DFT results

Task: estimate the r2SCAN+rVV10 result for a surface Ru atom (bonded to 9 Ru, and to I and Hf of the adsorbate; 0.1 Å above the adsorbate-free surface's top heavy atom; one of 2 alike) beside intact adsorbed HfI4 on bare Ru(0001) slab (adsorbed at a surface density of 0.99 × 10¹⁴ per cm²) (remark: partly dissociated, with a bond stretched by over 18%).
Answer: minimum bond distance r_min(Ru–Ru) 2.61 angstrom, length of the longest ruthenium–ruthenium bond 2.80 angstrom, interatomic distance of the Ru-I bond (substrate to adsorbate) 2.75 angstrom and interatomic distance of the Ru-Hf bond (substrate to adsorbate) 2.76 angstrom